Within DFT (PBEsol), Li substituting for Au in LaPdAuIn (space group R3m) (1 in 8) is found to have a substitution energy E<sub>sub</sub> of 0.58 eV.
Within PET-OMat-S+D3(BJ) (machine-learned potential), S substituting for Te in Ag2Al2Se3Te (space group C2) (1 in 4) is found to have a substitution energy E<sub>sub</sub> of -1.06 eV.
A substitutional tin impurity at the aluminum site in Au-Al compound Au<sub>5</sub>Al<sub>2</sub> (space group P-1) (substitution level 1/8) was studied in DFT (r2SCAN) (remark: doubtful: it includes the strain energy of another functional's geometry), where its substitution energy E<sub>sub</sub> equals 0.79 eV.
A substitutional tellurium impurity at the bromine site (site 2 of 2) in Rb<sub>2</sub>TaF<sub>2</sub>Br<sub>4</sub> (space group C2/m) (substitution level 1/16) was studied in hybrid DFT (HSE06), where its substitution energy E<sub>sub</sub> equals 0.99 eV.
Within DFT (PBEsol), Ge substituting for Al in HfCu2Al (space group P63/mmc) (1 in 8) is found to have a substitution energy E<sub>sub</sub> of 0.11 eV.
Within DFT-LDA, a substitutional gold impurity at the nickel site (next to 9 Ni and 3 Pt) in Pt-Ni compound Pt<sub>3</sub>Ni<sub>5</sub> (space group C2/m) (substitution level 1/15) (remark: doubtful: it includes the strain energy of another functional's geometry) is found to have a substitution energy E<sub>sub</sub> of 0.43 eV.
Within MACE-MPA-0 (machine-learned potential), a substitutional silver impurity at the gold site in Ca-La-Au-Zn compound CaLaAuZn (space group F-43m) (substitution level 1/8) is found to have a substitution energy E<sub>sub</sub> of 0.98 eV.
Within DFT (r2SCAN), Te substituting for In in In2S3 (space group R-3c) (1 in 16) is found to have a substitution energy E<sub>sub</sub> of 3.52 eV.
Within hybrid DFT (HSE06), a substitutional iridium impurity at the platinum site in radium scandium platinum oxide (Ra<sub>2</sub>ScPtO<sub>6</sub>) (space group Fm-3m) (substitution level 1/4) (remark: doubtful: it includes the strain energy of another functional's geometry) is found to have a substitution energy E<sub>sub</sub> of -3.16 eV.
A substitutional hydrogen impurity at the oxygen site in potassium thallium oxide (KTlO<sub>2</sub>) (space group R-3m) (substitution level 1/26) was studied in MACE-MPA-0 (machine-learned potential), where its substitution energy E<sub>sub</sub> equals 2.52 eV.
Within DFT (r2SCAN), a substitutional copper impurity at the platinum site in delafossite PtCoO<sub>2</sub> (substitution level 1/7) is found to have a substitution energy E<sub>sub</sub> of 0.11 eV.
Within MACE-MPA-0 (machine-learned potential), a substitutional cesium impurity at the barium site (8-fold site) in Ba<sub>3</sub>SiO<sub>5</sub> (space group I4/mcm) (substitution level 1/12) is found to have a substitution energy E<sub>sub</sub> of 3.29 eV.
Within optB86b-vdW, a substitutional cadmium impurity at the gold site in Nb-Rh-Au compound Nb<sub>6</sub>RhAu (space group Pm-3) (substitution level 1/4) (remark: doubtful: it includes the strain energy of another functional's geometry) is found to have a substitution energy E<sub>sub</sub> of 1.02 eV.
Within DFT-LDA, Co substituting for Ir in IrSn2 (space group Fm-3m) (1 in 8) (remark: doubtful: it includes the strain energy of another functional's geometry) is found to have a substitution energy E<sub>sub</sub> of 0.56 eV.
A substitutional nickel impurity at the iron site in Fe-Zn compound FeZn<sub>6</sub> (space group Fm-3m) (substitution level 1/4) was studied in PET-OMat-S (machine-learned potential), where its substitution energy E<sub>sub</sub> equals -0.13 eV.
Within PET-OMAD-S (machine-learned potential), a substitutional magnesium impurity at the scandium site (next to 9 Ag and 1 Au) in Sc-Au-Ag compound Sc<sub>2</sub>AuAg<sub>3</sub> (space group P4mm) (substitution level 1/8) is found to have a substitution energy E<sub>sub</sub> of 0.57 eV.
Ag substituting for Cu in IrCuIn4 (space group Fmmm) (1 in 4) was studied in hybrid DFT (HSE06), where its substitution energy E<sub>sub</sub> equals 0.12 eV.
Within MACE-MPA-0 (machine-learned potential), Ni substituting for Si in Sc4SiTe3 (space group I4/mmm) (1 in 4) is found to have a substitution energy E<sub>sub</sub> of 1.17 eV.
Within DFT-LDA, a substitutional gallium impurity at the germanium site (next to 3 Ir and 6 Mg) in magnesium iridium germanide (MgIrGe) (space group P-62m) (substitution level 1/9) (remark: doubtful: it includes the strain energy of another functional's geometry) is found to have a substitution energy E<sub>sub</sub> of 0.12 eV.
Within hybrid DFT (HSE06), Zn substituting for V in V3Co (space group Pm-3n) (1 in 24) is found to have a substitution energy E<sub>sub</sub> of 0.99 eV.
A substitutional aluminum impurity at the scandium site in yttrium scandium nitride (YSc<sub>2</sub>N<sub>3</sub>) (space group P-3m1) (substitution level 1/8) was studied in TPSS (remark: doubtful: it includes the strain energy of another functional's geometry), where its substitution energy E<sub>sub</sub> equals 2.54 eV.
Within DFT (r2SCAN), a substitutional boron impurity at the tin site in ordered chalcopyrite ZnSnP<sub>2</sub> (substitution level 1/10) is found to have a substitution energy E<sub>sub</sub> of 1.28 eV.
Si substituting for Ge in SrPt4Ge12 (space group Im-3) (1 in 24) was studied in hybrid DFT (HSE06), where its substitution energy E<sub>sub</sub> equals -0.07 eV.
A substitutional tellurium impurity at the phosphorus site (next to 2 P) in mercury phosphide (HgP<sub>2</sub>) (space group P4<sub>3</sub>2<sub>1</sub>2) (substitution level 1/32) was studied in hybrid DFT (HSE06), where its substitution energy E<sub>sub</sub> equals 1.52 eV.